Crystal, System, Functional, Remark, Result
CH3CNHC on Rh(111), -, rev-vdW-DF2, this method missed its lab check, "formation energy E_f with respect to gaseous CH4, NH3 and H2 3.15 eV"
CH3C(CH3)CHC(CH3)CH3 adsorbed on Ru(10-11), -, optB88-vdW//rev-vdW-DF2, the same calculation in rev-vdW-DF2 missed its lab check, formation energy relative to CH4(g) and H2(g) 3.82 eV
CHCCHC adsorbate on a Ni/Si-terminated NiSi(010) slab (bulk axes b < a < c), -, RPBE//rev-vdW-DF2, the same calculation in rev-vdW-DF2 missed its lab check; the surface itself rearranges, formation energy relative to CH4(g) and H2(g) 6.53 eV
CH3C(C)CH2 on Mo(110), -, r2SCAN+rVV10//rev-vdW-DF2, the same calculation in rev-vdW-DF2 missed its lab check, formation energy relative to CH4(g) and H2(g) 2.60 eV
O vacancy near the interface of SiO2 on the ±c polar faces of 4H-SiC, "3.1 Å into the amorphous SiO2 from interface 1, the Si face, (0001), of 4H-SiC against SiO2, at a site bonded to 2 Si, Fermi level at the VBM of 4H-SiC, against O2 molecules", HSE, one site in one model; not checked against measurements, "formation energy, charge state +2 4.52 eV; formation energy, charge state +1 5.68 eV; formation energy, charge state 0 5.78 eV"
O2 as a molecular interstitial in a low-density model of amorphous InGaZnO4 at 5.53 g/cm³, "site adjoining a void, optimized at q = 0 to O2 of spin multiplicity 3, one O with no M–O bond, the other with a 2.38 Å bond to Zn, ε_F at the CBM, chemical potential set by O2 gas", HSE06 (relaxed in HSE06), "a learned potential made the glass; not checked against measurements, and a related check on crystals missed; without dispersion; one site in one model", formation energy of the defect in the 0 charge state 1.04 eV; formation energy of the defect in the -1 charge state 0.47 eV; formation energy of the defect in the -2 charge state 0.26 eV
AlH(CH3) adsorbed on Al-terminated RuAl(100) precovered with 16.7 O per nm², 1.07 nm² cell, r2SCAN+rVV10//rev-vdW-DF2, the same calculation in rev-vdW-DF2 missed its lab check on clean surfaces; the surface itself rearranges; the layer rearranges into a lower form than its reference; an adsorbed state may be short-lived, formation energy referenced to solid aluminum and CH4 gas -2.84 eV
cyclic CCH2CH2CCHCH2CH2CH adsorbed on the Ir(211) surface, -, rev-vdW-DF2, this method missed its lab check, formation energy relative to CH4(g) and H2(g) 5.66 eV